First-principles data

According to DFT-r2SCAN, the (11-20) surface of Sc2SnN (R-3m) (4.9 Å film) has a D(E) averaged from about 0.2 eV below to about 0.2 eV above EF of 0.939 states/eV per atom.
According to HISS, SbSe2 (P-3m1, no. 164) has a D(E) averaged from about 0.2 eV below to about 0.2 eV above EF of 0.449 states/eV per atom and a mean carrier speed at the Fermi energy of 5.569 10⁵ m/s.
According to DFT-r2SCAN, the LuAuSi (11-20) surface (P-6m2, no. 187) (film thickness 6.4 Å) (remark: doubtful) has a D(E) averaged from about 0.2 eV below to about 0.2 eV above EF of 0.326 states/eV per atom.
At the vdW-DF2 level, the SrAg2GeSi (100) surface (I4mm, no. 107) (film thickness 6.6 Å) shows a D(E) averaged from about 0.2 eV below to about 0.2 eV above EF of 0.430 states/eV per atom.
At the SCAN+rVV10 level, Y4SnTe4 (C2/m, no. 12) shows a D(E) averaged from about 0.2 eV below to about 0.2 eV above EF of 0.082 states/eV per atom.
According to HSEsol+SOC, a (11-20) film of Sc2SiS (about 7 Å thick ({110} on the underlying cubic axes), with Ga for the outermost Sc) has a D(E) averaged from about 0.2 eV below to about 0.2 eV above EF of 0.224 states/eV per atom.
According to r²SCAN+D3(BJ), the Mo2Zn (10-10) surface (P-3m1, no. 164) (film thickness 19.1 Å) has a D(E) averaged from about 0.2 eV below to about 0.2 eV above EF of 0.581 states/eV per atom.
At the r²SCAN+SOC level, the (010) surface of Cu5Sb (C2/m) (7.5 Å film) (remark: doubtful) shows a D(E) averaged from about 0.2 eV below to about 0.2 eV above EF of 0.200 states/eV per atom.
According to HSEsol, YNi2CuGa4 (R-3m, no. 166) has a D(E) averaged from about 0.2 eV below to about 0.2 eV above EF of 0.346 states/eV per atom.
According to DFT-HSE06, the Sc2Co3Si (10-10) surface (P63/mmc, no. 194) (film thickness 8.6 Å) has a D(E) averaged from about 0.2 eV below to about 0.2 eV above EF of 0.310 states/eV per atom, an electron spin polarization in an energy window around EF of 21.89 % and a maximum site-projected spin moment of 1.826 μB.
According to r²SCAN+SOC, Zr6InC (R-3, no. 148) has a D(E) averaged from about 0.2 eV below to about 0.2 eV above EF of 0.903 states/eV per atom.
According to SCAN+rVV10, a film with its surfaces parallel to the (001) planes of Mg2Pd2Ga3 (~12 Å thick, indexed on the ordered crystal's axes, outermost Ga replaced by In) has a D(E) averaged from about 0.2 eV below to about 0.2 eV above EF of 0.438 states/eV per atom.
According to DFT-PBEsol, Cr3CAs (Cmcm, no. 63) (remark: not the ground state; doubtful: it relaxed to a cell whose proportions differ from the given one's by over 8%) has a D(E) averaged from about 0.2 eV below to about 0.2 eV above EF of 1.001 states/eV per atom, an electron spin polarization in an energy window around EF of -6.54 % and a maximum site-projected spin moment of 0.545 μB.
At the LDA (VWN) level, VNi3 (Pmmn, no. 59) shows a D(E) averaged from about 0.2 eV below to about 0.2 eV above EF of 0.838 states/eV per atom.
At the r²SCAN+SOC level, Zr3Pt2PdZn3 (P-62m) shows a D(E) averaged from about 0.2 eV below to about 0.2 eV above EF of 0.577 states/eV per atom.
At the DFT-r2SCAN level, a film with its surfaces parallel to the (110) planes of Ag3Cu (~8 Å thick ({100} of the parent cubic lattice)) (remark: doubtful) shows a D(E) averaged from about 0.2 eV below to about 0.2 eV above EF of 0.359 states/eV per atom.